Simulation summary

1. tetragonal ordered SrHf0.5Zr0.5O3 (P4/mmm): DFT (PBE) bulk modulus 156 GPa
2. trigonal MgAl2HfO6 (P-3m1): MACE-MPA-0 (machine-learned potential) volume 10.7 Å³/atom
3. triclinic SnSiGeO6 (P1), (001) biaxial strain, ε = -4.5%: rev-vdW-DF2 theoretical band gap 3.04 eV
4. beta-MnB, uniaxial strain ε = +2% along [100]: PET-OMat-S (machine-learned potential) energy relative to the unstrained cell 3.105 meV/atom, uniaxial stress, positive in tension 5.910 GPa